First-principles data

Calculations on NaLi3CdGe2TeSe6 (space group Cc, monoclinic) with derived from HSE06, and from the study of doping limits (r²SCAN+rVV10, against HSE06's band edges) yield an energy difference between the n-type and p-type doping limits of 0.46 eV.
With r²SCAN+U, we obtain for MnInPO4 (space group Pna21, orthorhombic) a G of 15 GPa and a Young's modulus E of 39 GPa.
Calculations on the (110) surface of AgAlHfSe4 (space group P4122) with r²SCAN yield an IP of 5.73 eV.
Calculations on La2SnTe (space group R-3m, rhombohedral) with r²SCAN yield a total magnetic moment per atom of 0.00 μB/atom.